Simulation summary

r²SCAN+rVV10 run on Rb2PbTh2Te6 (C2/m) finished: 1D u_rms(Rb) at 0 K = 0.056 angstrom, 1D u_rms(Pb) at 0 K = 0.043 angstrom, 1D u_rms(Th) at 0 K = 0.035 angstrom, 1D u_rms(Te) at 0 K = 0.043 angstrom